Simulation summary

cubic Ga3Mg (space group #221) | PBE | formation energy from the elements: -0.09 eV/atom
BaGa2GeSe6 (space group P1) | HSEsol | formation energy from the elements: -0.97 eV/atom
Ta3B4 (space group Immm) | r²SCAN | formation energy from the elements: -0.83 eV/atom
tetragonal V3O4 (space group #109) | r2SCAN+U | formation energy from the elements: -2.41 eV/atom
tetragonal RhTi (space group #123) | r²SCAN | formation energy from the elements: -0.79 eV/atom [experimental value: RhTi (phase not stated): formation enthalpy -143 kJ/mol (calorimetry at 1400 K, high-temperature mixing calorimetry)]
monoclinic AuLuS2 (space group #14) | r²SCAN | formation energy from the elements: -1.43 eV/atom
elpasolite CoKCs2F6 | r²SCAN | formation energy from the elements: -2.79 eV/atom
monoclinic Cs2O (space group #14) | PBE | formation energy from the elements: -0.92 eV/atom [experimental value: Cs2O (hexagonal, R-3m): formation enthalpy -346 kJ/mol (298 K)]
Sc2CF2 (space group P63mc) | r2SCAN+rVV10 | formation energy from the elements: -2.72 eV/atom
rhombohedral Mg8Ce2As7 (space group #166) | r²SCAN | formation energy from the elements: -0.99 eV/atom
hexagonal Pt3Mg6Gd (space group #187) | r²SCAN | formation energy from the elements: -0.62 eV/atom
Mo2NH (space group P63/mmc), no spin | r²SCAN | formation energy from the elements: -0.35 eV/atom
tetragonal ZrBa2LiN3 (space group #129), no spin | r²SCAN | formation energy from the elements: -1.01 eV/atom
orthorhombic FeMn5P3 (space group #40), no spin | PBE | formation energy from the elements: -0.39 eV/atom
hexagonal HgNaAs (space group #194) | r2SCAN+rVV10 | formation energy from the elements: -0.32 eV/atom
trigonal Cu3BiI6 (space group #162) | r2SCAN+rVV10 | formation energy from the elements: -0.30 eV/atom
tetragonal CuBr (space group #84) | PBE+D3 | formation energy from the elements: -0.19 eV/atom [experimental value: CuBr (sphalerite, F-43m): formation enthalpy -104.6 kJ/mol]
tetragonal Mn2CsP2 (space group #139) | PBE | formation energy from the elements: -0.49 eV/atom
rhombohedral SnCaN2 (space group #166) | r²SCAN | formation energy from the elements: -0.60 eV/atom
triclinic ZrLi2SiO5 (space group #2) | r²SCAN | formation energy from the elements: -3.02 eV/atom
orthorhombic HgK2Br4 (space group #55) | r2SCAN+rVV10 | formation energy from the elements: -1.37 eV/atom [experimental value: HgK2Br4 (phase not stated): formation enthalpy -963.6 kJ/mol, or -1.427 eV/atom]
trigonal Sn2RhTlS6 (space group #162) | r2SCAN+rVV10 | formation energy from the elements: -0.59 eV/atom
Ni4BeAl2Si3 (space group P3m1) | PBEsol | formation energy from the elements: -0.54 eV/atom
CsCo2O4 (space group I-4) | r2SCAN+U | formation energy from the elements: -1.17 eV/atom
Fe2OCl2 (space group Fddd) | r2SCAN+U | formation energy from the elements: -1.29 eV/atom
hexagonal WVB4 (space group #191) | r²SCAN | formation energy from the elements: -0.42 eV/atom
triclinic HgAgF8 (space group #2) | PBE | formation energy from the elements: -0.86 eV/atom
triclinic Tl2LiBr6 (space group #2) | r2SCAN+rVV10 | formation energy from the elements: -0.83 eV/atom
monoclinic RhNiSr2O6 (space group #14) | r2SCAN+U | formation energy from the elements: -1.91 eV/atom
hexagonal SnNaP (space group #186) | PBE | formation energy from the elements: -0.30 eV/atom
monoclinic NiCa2Si2 (space group #12), no spin | r²SCAN | formation energy from the elements: -0.55 eV/atom
rhombohedral MgK4H6 (space group #167) | r2SCAN+rVV10 | formation energy from the elements: -0.32 eV/atom